Computed values

Cu2SrSe2 in P-3m1 | DFT-r2SCAN | theoretical electronic band gap 0.95 eV